First-principles data

Ti2NiPd5 (I4/mmm, #139) / EAM (force field) / transverse elastic wave velocity in the polycrystal 2.013 km s⁻¹ / elastic Debye temperature θD 272.4 K
NbV2Al3 (C2/m, #12) / PET-OMat-S (machine-learned potential) / transverse elastic wave velocity in the polycrystal 3.314 km s⁻¹ / elastic Debye temperature θD 446.5 K
La3LuS4TeSe (P1, #1) / DFT-PBEsol / transverse elastic wave velocity in the polycrystal 1.772 km s⁻¹ / elastic Debye temperature θD 187.5 K
Zn2Sn2Sb3P (C2, #5) / DFT-PBEsol / transverse elastic wave velocity in the polycrystal 2.192 km s⁻¹ / elastic Debye temperature θD 238.0 K
Zr4Ta4Ag3Au (I4mm, #107) / EAM (force field) (remark: doubtful: it relaxed to a cell whose proportions differ from the given one's by over 8%) / transverse elastic wave velocity in the polycrystal 1.913 km s⁻¹ / elastic Debye temperature θD 237.8 K
In3GaN2As2 (Cmm2, #35) / DFT-PBEsol / transverse elastic wave velocity in the polycrystal 2.223 km s⁻¹ / elastic Debye temperature θD 274.7 K
CaZr2TeO8 (Cmmm, #65) / DFT-PBEsol / transverse elastic wave velocity in the polycrystal 3.959 km s⁻¹ / elastic Debye temperature θD 563.7 K
Hg3ZnSeSTe2 (Amm2, #38) / Stillinger-Weber (force field) / transverse elastic wave velocity in the polycrystal 1.567 km s⁻¹ / elastic Debye temperature θD 171.6 K
WMoRuPt (Pmmm, #47) / DFT-r2SCAN / transverse elastic wave velocity in the polycrystal 3.275 km s⁻¹ / elastic Debye temperature θD 440.7 K
CsRbK2Zn2O4 (Amm2) / DFT-PBEsol / transverse elastic wave velocity in the polycrystal 1.731 km s⁻¹ / elastic Debye temperature θD 205.3 K
Sr3WO6 (C2/m, #12) / DFT-PBEsol / transverse elastic wave velocity in the polycrystal 2.434 km s⁻¹ / elastic Debye temperature θD 333.2 K
BeCd3Te4 (Cm, #8) / DFT-r2SCAN / transverse elastic wave velocity in the polycrystal 1.748 km s⁻¹ / elastic Debye temperature θD 184.0 K
MgTaPt2 (P4/mmm, #123) / DFT-PBEsol / transverse elastic wave velocity in the polycrystal 2.455 km s⁻¹ / elastic Debye temperature θD 325.1 K
Na4Br3F (Pm-3m, #221) / PBEsol+D3(BJ) / transverse elastic wave velocity in the polycrystal 2.206 km s⁻¹ / elastic Debye temperature θD 259.6 K
Cd2SnSe2S2 (Fmm2, #42) / PET-OMat-S (machine-learned potential) / transverse elastic wave velocity in the polycrystal 1.697 km s⁻¹ / elastic Debye temperature θD 182.1 K
Ba4Mg3ZnAl2 (Cm, #8) / PET-OMat-S (machine-learned potential) / transverse elastic wave velocity in the polycrystal 1.693 km s⁻¹ / elastic Debye temperature θD 172.8 K